According to HSE06, Y<sub>2</sub>TeSe<sub>2</sub> (C2/m, #12) has a density of 4.973 g/cm³, a mean distance to the nearest neighbour of 2.885 Å, a lattice constant a of 7.344 Å, a lattice constant b of 12.39 Å, a lattice constant c of 7.353 Å and a β of the conventional cell of 112.4 °.
According to r²SCAN, ZrTi3Pd12 (P-3m1) has a density of 10.40 g/cm³, a mean distance to the nearest neighbour of 2.756 Å, a lattice constant a of 5.540 Å, a lattice constant c of 9.078 Å, a mean distance from Ti to its 12 nearest neighbours of 2.770 Å and a mean distance from Zr to its 12 nearest neighbours of 2.789 Å.
According to HSE06, Cd3HgGe2Te8 (C2) has a density of 5.678 g/cm³, a mean distance to the nearest neighbour of 2.665 Å, a lattice constant a of 9.259 Å, a lattice constant b of 11.63 Å, a lattice constant c of 9.259 Å and a β of the conventional cell of 90.00 °.
At the r²SCAN level, Cs<sub>3</sub>RbSn<sub>4</sub>Bi<sub>4</sub> (Cm, #8) shows a density of 5.728 g/cm³, a mean distance to the nearest neighbour of 3.291 Å, a lattice constant a of 29.43 Å, a lattice constant b of 4.616 Å, a lattice constant c of 7.956 Å and a β of the conventional cell of 105.7 °.
At the r²SCAN level, ZnCdSn<sub>6</sub>Te<sub>8</sub> (I4/mmm, #139) shows a density of 6.466 g/cm³, a mean distance to the nearest neighbour of 3.046 Å, a lattice constant a of 6.277 Å, a lattice constant c of 24.91 Å, a mean distance from Cd to its 6 nearest neighbours of 3.124 Å and a mean distance from Zn to its 6 nearest neighbours of 3.053 Å.
At the r²SCAN level, CsKNiCl<sub>5</sub> (Imm2, #44) shows a density of 2.774 g/cm³, a mean distance to the nearest neighbour of 2.544 Å, a lattice constant a of 6.968 Å, a lattice constant b of 7.297 Å, a lattice constant c of 9.606 Å and a mean distance from K to its 10 nearest neighbours of 3.496 Å.
According to r²SCAN, Zr<sub>2</sub>Ta<sub>4</sub>Mo<sub>2</sub>Si<sub>3</sub>Ge (C2, #5) has a density of 10.48 g/cm³, a mean distance to the nearest neighbour of 2.610 Å, a lattice constant a of 8.828 Å, a lattice constant b of 8.765 Å, a lattice constant c of 5.138 Å and a β of the conventional cell of 90.01 °.
At the r²SCAN level, Y<sub>5</sub>ScAsS<sub>5</sub> (P1, #1) shows a density of 4.742 g/cm³, a mean distance to the nearest neighbour of 2.721 Å, a lattice constant a of 6.771 Å, a lattice constant b of 6.773 Å, a lattice constant c of 6.775 Å and a mean distance from Sc to its 6 nearest neighbours of 2.702 Å.
At the GGA-PBEsol level, Sm<sub>3</sub>YRh<sub>4</sub> (Im-3m, #229) shows a density of 9.949 g/cm³, a mean distance to the nearest neighbour of 2.955 Å, a lattice constant a of 6.823 Å, a mean distance from Sm to its 8 nearest neighbours of 2.955 Å and a mean distance from Y to its 8 nearest neighbours of 2.955 Å.
At the GGA-PBEsol level, La<sub>2</sub>Cr<sub>4</sub>Si<sub>3</sub>GeC<sub>2</sub> (I4mm, #107) shows a density of 6.459 g/cm³, a mean distance to the nearest neighbour of 2.261 Å, a lattice constant a of 5.623 Å, a lattice constant c of 10.84 Å, a mean distance from Si to its 14 nearest neighbours of 2.864 Å and a mean distance from Ge to its 14 nearest neighbours of 2.886 Å.
At the r²SCAN level, Nb<sub>2</sub>MoSiGe (Pmc2<sub>1</sub>, #26) shows a density of 8.053 g/cm³, a mean distance to the nearest neighbour of 2.547 Å, a lattice constant a of 3.565 Å, a lattice constant b of 6.658 Å, a lattice constant c of 6.646 Å and a mean distance from Si to its 9 nearest neighbours of 2.605 Å.
According to r²SCAN, Ag<sub>5</sub>Al<sub>4</sub> (I4/mmm, #139) has a density of 7.279 g/cm³, a mean distance to the nearest neighbour of 2.809 Å, a lattice constant a of 8.617 Å, a lattice constant c of 3.977 Å and a mean distance from Ag to its 12 nearest neighbours of 2.862 Å.
According to r²SCAN, ZrNb<sub>2</sub>Co<sub>4</sub>Ge<sub>4</sub> (Immm, #71) has a density of 8.613 g/cm³, a mean distance to the nearest neighbour of 2.443 Å, a lattice constant a of 3.761 Å, a lattice constant b of 6.565 Å, a lattice constant c of 12.55 Å and a mean distance from Nb to its 6 nearest neighbours of 2.760 Å.
At the r²SCAN level, Cr<sub>2</sub>Co<sub>5</sub>Ir (I4/mmm, #139) shows a density of 10.44 g/cm³, a mean distance to the nearest neighbour of 2.499 Å, a lattice constant a of 4.998 Å, a lattice constant c of 7.527 Å, a mean distance from Ir to its 12 nearest neighbours of 2.554 Å and a mean distance from Co to its 12 nearest neighbours of 2.554 Å.
At the GGA-PBEsol level, VCr<sub>2</sub>Pd (Ama2, #40) shows a density of 8.620 g/cm³, a mean distance to the nearest neighbour of 2.387 Å, a lattice constant a of 4.645 Å, a lattice constant b of 6.593 Å, a lattice constant c of 6.576 Å and a mean distance from Cr to its 14 nearest neighbours of 2.701 Å.
At the r²SCAN level, SrPtAlGaSi (C2) shows a density of 6.884 g/cm³, a mean distance to the nearest neighbour of 2.621 Å, a mean distance from Al to its 8 nearest neighbours of 2.806 Å and a mean distance from Ga to its 8 nearest neighbours of 2.806 Å.
According to r²SCAN, Mg<sub>8</sub>Ni<sub>5</sub>PdCu<sub>2</sub> (P2/m, #10) has a density of 5.222 g/cm³, a mean distance to the nearest neighbour of 2.630 Å, a lattice constant a of 7.514 Å, a lattice constant b of 4.318 Å, a lattice constant c of 7.517 Å and a β of the conventional cell of 109.8 °.
At the r²SCAN level, Ta3NbW8 (Cm) shows a density of 17.67 g/cm³, a mean distance to the nearest neighbour of 2.733 Å, a lattice constant a of 6.409 Å, a lattice constant b of 9.057 Å, a lattice constant c of 7.006 Å and a β of the conventional cell of 103.2 °.
At the HSE06 level, Mg<sub>2</sub>HgSe<sub>3</sub> (Cc, #9) shows a density of 4.933 g/cm³, a mean distance to the nearest neighbour of 2.588 Å, a lattice constant a of 7.368 Å, a lattice constant b of 12.76 Å, a lattice constant c of 7.392 Å and a β of the conventional cell of 109.6 °.
At the r²SCAN level, Ge<sub>3</sub>Sn<sub>3</sub>Si<sub>2</sub> (Cm, #8) shows a density of 4.985 g/cm³, a mean distance to the nearest neighbour of 2.479 Å, a lattice constant a of 8.403 Å, a lattice constant b of 8.415 Å, a lattice constant c of 7.266 Å and a β of the conventional cell of 125.2 °.
According to HSE06, BaRa<sub>3</sub>Te<sub>4</sub> (Pm-3m, #221) has a density of 5.912 g/cm³, a mean distance to the nearest neighbour of 3.597 Å, a lattice constant a of 7.194 Å, a mean distance from Ra to its 6 nearest neighbours of 3.597 Å and a mean distance from Ba to its 6 nearest neighbours of 3.597 Å.
At the GGA-PBEsol level, NaAgGa2Te4 (I-42m) shows a density of 5.142 g/cm³, a mean distance to the nearest neighbour of 2.700 Å, a lattice constant a of 6.055 Å, a lattice constant c of 13.75 Å and a mean distance from Ga to its 4 nearest neighbours of 2.650 Å.
At the r²SCAN level, HfZrNi<sub>4</sub>Cu<sub>6</sub> (Immm, #71) shows a density of 9.418 g/cm³, a mean distance to the nearest neighbour of 2.445 Å, a lattice constant a of 4.722 Å, a lattice constant b of 8.089 Å, a lattice constant c of 8.177 Å and a mean distance from Zr to its 6 nearest neighbours of 2.736 Å.
At the rev-vdW-DF2 level, Al<sub>3</sub>NiTe<sub>4</sub>Br<sub>4</sub> (P1, #1) shows a density of 4.905 g/cm³, a mean distance to the nearest neighbour of 2.545 Å, a lattice constant a of 7.181 Å, a lattice constant b of 7.450 Å, a lattice constant c of 7.931 Å and a mean distance from Ni to its 6 nearest neighbours of 2.691 Å.
At the HSE06 level, YAl<sub>3</sub>N<sub>4</sub> (Pm-3m, #221) shows a density of 4.579 g/cm³, a mean distance to the nearest neighbour of 2.172 Å, a lattice constant a of 4.343 Å, a mean distance from Y to its 6 nearest neighbours of 2.172 Å and a mean distance from Al to its 6 nearest neighbours of 2.172 Å.
At the r²SCAN level, Al<sub>4</sub>NPAs<sub>2</sub> (Pmm2, #25) shows a density of 3.404 g/cm³, a mean distance to the nearest neighbour of 2.167 Å, a lattice constant a of 3.741 Å, a lattice constant b of 7.578 Å, a lattice constant c of 5.210 Å and a mean distance from Al to its nearest neighbour of 2.076 Å.
At the GGA-PBEsol level, SrCaRuCuO<sub>6</sub> (R3, #146) shows a density of 5.570 g/cm³, a mean distance to the nearest neighbour of 2.017 Å, a lattice constant a of 5.526 Å, a lattice constant c of 13.13 Å, a mean distance from Ca to its 6 nearest neighbours of 2.391 Å and a mean distance from Sr to its 6 nearest neighbours of 2.548 Å.
According to r2SCAN+D3(BJ), AlTaSeS3 (C2/m) has a density of 5.065 g/cm³, a mean distance to the nearest neighbour of 2.428 Å, a lattice constant a of 12.18 Å, a lattice constant b of 6.897 Å, a lattice constant c of 7.239 Å and a β of the conventional cell of 124.3 °.
According to HSE06+D3, SbSeS (Cm, #8) has a density of 4.950 g/cm³, a mean distance to the nearest neighbour of 2.409 Å, a lattice constant a of 15.65 Å, a lattice constant b of 3.971 Å, a lattice constant c of 12.11 Å and a β of the conventional cell of 123.9 °.
According to HSE06, La<sub>3</sub>Y<sub>5</sub>O<sub>12</sub> (Pm, #6) has a density of 6.313 g/cm³, a mean distance to the nearest neighbour of 2.300 Å, a lattice constant a of 6.102 Å, a lattice constant b of 3.396 Å, a lattice constant c of 13.37 Å and a β of the conventional cell of 90.57 °.
According to r2SCAN+D3(BJ), Nb<sub>2</sub>Mo<sub>2</sub>S<sub>7</sub>Se (Cm, #8) has a density of 4.972 g/cm³, a mean distance to the nearest neighbour of 2.428 Å, a lattice constant a of 25.09 Å, a lattice constant b of 3.276 Å, a lattice constant c of 5.678 Å and a β of the conventional cell of 102.9 °.
At the HSE06 level, Pb<sub>5</sub>SnSe<sub>6</sub> (P2/m, #10) shows a density of 7.771 g/cm³, a mean distance to the nearest neighbour of 3.059 Å, a lattice constant a of 7.527 Å, a lattice constant b of 4.343 Å, a lattice constant c of 10.64 Å and a β of the conventional cell of 90.00 °.